DFT results

formula  system  functional  remark  result
oxygen vacancy near the a-ZrO$_2$/a-Al$_2$O$_3$ interface  a-Al$_2$O$_3$ side, 0.1 Å from interface 1, local coordination 2 Al + 1 Zr  HSE06 hybrid DFT  one site in one model; a metastable level; the glass itself may hold the carrier; includes a wider rearrangement of the stack; not converged with the cell's size; a lower structure may be missing; this method missed its lab check  Fermi level above the amorphous ZrO$_2$ VBM at which charge states +2 and +1 have equal formation energy 4.72 eV; separation between the amorphous ZrO$_2$ conduction-band edge and the +2/+1 trap level, E$_C$ − E$_t$ 0.34 eV; Fermi level above the amorphous Al$_2$O$_3$ VBM at which charge states +2 and +1 have equal formation energy 4.77 eV; separation between the amorphous Al$_2$O$_3$ conduction-band edge and the +2/+1 trap level, E$_C$ − E$_t$ 0.67 eV
O_i point defect near the interface of a-ZrO$_2$ on a-SiO$_2$  host a-ZrO$_2$, depth from interface 1: 0.6 Å, bonded neighbors: 2 O at q = +2, 2 Si and 1 Zr at q = -2  HISS  one site in one model; a metastable level in HSE06; includes a wider rearrangement of the stack; the defect moves or rebonds away from this site; not converged with the cell's size; an unsure charge correction; its depth differs with its charge; the same calculation in HSE06 missed its lab check  Fermi level above the amorphous ZrO$_2$ VBM at which charge states -1 and -2 have equal formation energy 1.47 eV